Compound & System & Functional & MFA Curie temperature from a fit to magnetic orderings calculated with HSE06 [K] & Curie-Weiss temperature from HSE06 energy mapping [K] & Magnon bandwidth W from a fit to HSE06 energies of magnetic configurations [meV] & Spin-wave stiffness D from HSE06 energy mapping [meV Å²] & measured \\
\hline
spinel Mn ferrite & transition: Curie & HSE06 fit to orders & 710 & -716 & 95 & 384 & Curie-Weiss temperature = 580 K (spinel, polycrystal, magnetic susceptibility) \\